* KBe$_2$BO$_3$F$_2$ [R32], -2.25% biaxial strain parallel to (10$\bar{1}$0), zero out-of-plane strain: r2SCAN strain energy E$_s$ 5.909 meV per atom, ⟨σ$_∥$⟩ (tension positive) -3.786 GPa
* Ba$_2$BeN$_2$ [I4/mmm], +0.75% [100] uniaxial strain: GW (G0W0@PBE) calculated E$_g$^dir 1.668 eV
* NaBO2 [I-42d]: PBEsol elastic modulus C$_{33}$ 187.6 GPa, elastic modulus C$_{44}$ 114.3 GPa, polycrystalline Poisson's ratio ν (Hill average) 0.247, longitudinal wave speed c$_L$ in a polycrystal 9.275 km/s, transverse wave speed c$_T$ in a polycrystalline solid 5.376 km/s, elastic Debye temperature θ$_D$ 871.6 K
* Y$_2$AlSi$_2$ [Immm]: HISS (remark: without LO-TO splitting) highest optical phonon frequency at Γ 403 cm⁻¹
* Cd$_5$ZnS$_4$Se$_2$ [Cm]: PBEsol (remark: doubtful) average ε$_∞$ 6.732, long-wavelength index of refraction (isotropic average) 2.595
* TaV2SiC4 [P3m1], +2% biaxial strain in the (10-10) plane, other dimensions held: HSE06 near-Fermi-level density of states (DOS, window half-width ≈ 0.2 eV) 0.428 states/eV per atom, strain energy E$_s$ 14.45 meV per atom, ⟨σ$_∥$⟩ (tension positive) 9.547 GPa
* RbPCl3F [P1]: HSE06 calculated band gap E$_g$ 4.98 eV
* HfSi$_2$GeO$_8$ [Immm]: TASK effective mass of electrons 0.45 m_0